PBEsol predicts that A15 AuTa₃ (-1% equibiaxial strain in (001)) has a frequency of the lowest Γ-point optical mode (negative values denote imaginary frequencies) of 72.43 cm⁻¹. PBEsol predicts that gallium aluminum antimonide (GaAl₅Sb₆) (Pmm2) (remark: without LO-TO splitting) has a highest phonon wavenumber at q = 0 (without LO–TO splitting) of 331 cm⁻¹.